Computed values

| Crystal | System | Theory | Remark | Result |
|---|---|---|---|---|
| amorphous Ga-Zn mixed oxide with a molar Ga-to-Zn ratio of 1:2 | O atom (of those within 4 Å) whose 1s level changes most at interstitial H (charge -1) | r2SCAN | such values missed their lab check; a learned potential made the glass; some sites include a lasting rearrangement of the glass; most sites probably have a lower form | size of the quadrupole coupling C_Q of ¹⁷O (mean over 29 sites) 4.05 MHz; size of the quadrupole coupling C_Q of ¹⁷O (lowest of 29 sites) 1.36 MHz; size of the quadrupole coupling C_Q of ¹⁷O (highest of 29 sites) 6.37 MHz; scatter (1σ) of the size of the quadrupole coupling C_Q of ¹⁷O (over 29 sites) 1.54 MHz; size of the quadrupole coupling C_Q of ¹⁷O (mean over the 6 sites where it's bonded to 2 Ga and 1 Zn) 5.30 MHz; size of the quadrupole coupling C_Q of ¹⁷O (mean over the 8 sites where it's bonded to 1 Ga and 2 Zn) 5.28 MHz |
| melt-quenched amorphous InGaZnO₄ (quench rate 3 K/ps) | O atom (of those within 4 Å) whose 1s level changes most at an O vacancy holding one H (charge -1; with two electrons trapped on metals) | r2SCAN | such values missed their lab check; a learned potential made the glass; some sites may ionize in a larger cell; some sites include a lasting rearrangement of the glass; most sites are probably less stable than at charge +1 | size of the quadrupole coupling C_Q of ¹⁷O (mean over 29 sites) 3.97 MHz; size of the quadrupole coupling C_Q of ¹⁷O (lowest of 29 sites) 1.70 MHz; size of the quadrupole coupling C_Q of ¹⁷O (highest of 29 sites) 6.23 MHz; scatter (1σ) of the size of the quadrupole coupling C_Q of ¹⁷O (over 29 sites) 1.32 MHz; size of the quadrupole coupling C_Q of ¹⁷O (mean over the 3 sites where it's bonded to 2 Ga and 1 Zn) 4.05 MHz; size of the quadrupole coupling C_Q of ¹⁷O (mean over the 3 sites where it's bonded to 1 Ga and 2 Zn) 5.22 MHz |
| amorphous Ga-Zn mixed oxide with a molar Ga-to-Zn ratio of 2:1 | O atom (of those within 4 Å) whose 1s level changes most at an O vacancy (charge +2) | r2SCAN | such values missed their lab check; a learned potential made the glass; some sites include a lasting rearrangement of the glass | size of the quadrupole coupling C_Q of ¹⁷O (mean over 34 sites) 4.98 MHz; size of the quadrupole coupling C_Q of ¹⁷O (lowest of 34 sites) 2.27 MHz; size of the quadrupole coupling C_Q of ¹⁷O (highest of 34 sites) 7.31 MHz; scatter (1σ) of the size of the quadrupole coupling C_Q of ¹⁷O (over 34 sites) 1.28 MHz; size of the quadrupole coupling C_Q of ¹⁷O (mean over the 14 sites where it's bonded to 2 Ga and 1 Zn) 5.30 MHz; size of the quadrupole coupling C_Q of ¹⁷O (mean over the 3 sites where it's bonded to 2 Ga and 2 Zn) 2.62 MHz |